Simulation summary

compound & symmetry & case & method & remark & carbon-13 contact hyperfine coupling [MHz] & dipolar part of the ¹³C hyperfine interaction, (A∥ − A$_{iso}$)/2 [MHz] \\
\hline
diamond (C) & - & substitutional Ni impurity (Ni$_{C}$), charge -1, spin 3/2, about Td symmetry, nucleus: C with 4 C at 1.52 to 1.55 Å, 3.92 Å from the atom with the most spin, mean of 12 alike & r2SCAN on HSE06 geometries & in a test radical the isotropic part was over 25% off the all-electron value & 9.43 & 1.14 \\
4H-SiC & P6$_{3}$mc, No. 186 & S replacing Si (S$_{Si}$), 4H polytype, charge -1, spin 1/2, on the quasi-cubic site of Si, about Cs symmetry, nucleus: C with 1 S at 1.87 Å and 3 Si at 1.88 Å, 3.27 Å from the atom with the most spin & DD-PBE0 on HSE06 geometries & rough, as it's sensitive to the k-mesh & 53.7 & 12.1 \\